Calculated properties

When dissolved Nb in HfN [Fm-3m] (rich limits set by the pure elements or spontaneous vacancies, ignoring other compounds) is calculated with r²SCAN (remark: this method missed its lab check), the equilibrium activation energy of diffusion by Hf vacancies, from its most stable site (Hf-rich) is 5.42 eV and the equilibrium activation energy of diffusion by Hf vacancies, from its most stable site (N-rich) is 4.53 eV.
When dissolved Cr in HfB2 [P6/mmm] (rich limits set by the pure elements or spontaneous vacancies, ignoring other compounds) is calculated with PBEsol on r2SCAN geometries (remark: the same calculation in r2SCAN missed its lab check; may not be converged with the cell's size; this route is in doubt), the equilibrium activation energy of diffusion by Hf vacancies, from its most stable site (Hf-rich) is 10.53 eV and the equilibrium activation energy of diffusion by Hf vacancies, from its most stable site (B-rich) is 7.30 eV.